RuZr on amorphous SiO2
functional: DFT-r2SCAN
remark: a learned potential made the glass
effective work function: 3.74 eV
work function Φ of the detached electrode: 3.30 eV
unrelaxed W$_{sep}$: 2.23 J m-2

Ba$_{6}$SbP$_{3}$ in P2$_{1}$/m
functional: derived from HSE06 and from an estimate of the branch point (r2SCAN+rVV10)
shifted CNL position E$_{CNL}$ − E$_{C}$: -0.658 eV

Fm$\bar{3}$m Ir (100) on a R$\bar{3}$m B$_{6}$P (10$\bar{1}$1) substrate, fit 3
functional: r2SCAN+rVV10
remark: this method failed a lab check: work of separation
work of separation W$_{sep}$: 4.50 J m-2

Li(110) on Ti2N(101) (anti-rutile structure)
functional: r2SCAN+rVV10
work of separation W$_{sep}$: 2.02 J m-2
work of adhesion W$_{ad}$ (at most 2γ_metal): 1.10 J m-2
Young's contact angle: 0 deg
interface distance d$_{int}$: 1.75 angstrom

Fddd SrN$_{6}$ (113) covered by Pnma SrCaSi (100)
functional: r2SCAN+rVV10 with HSE06 band edges
valence band offset (SrCaSi relative to SrN$_{6}$): 4.51 eV
conduction band offset (SrCaSi relative to SrN$_{6}$): 0.433 eV

Ru$_{2}$Si in Pnma
functional: DFT-r2SCAN
shear modulus μ: 111 GPa
Young modulus: 293 GPa

I4/mmm Bi2O2Te(103) on P21/m TiS3(10-1)
functional: r2SCAN+rVV10
work of separation W$_{sep}$: 0.551 J m-2
shortest interatomic distance across the interface: 2.00 angstrom
interface dipole barrier: -0.383 eV

Pm-3m RuAl(110) on I4/mcm Hf2Ge(211), fit 2
functional: r2SCAN+rVV10
work of separation W$_{sep}$: 4.14 J m-2
shortest interatomic distance across the interface: 2.29 angstrom
work function difference (RuAl minus Hf$_{2}$Ge): 0.581 eV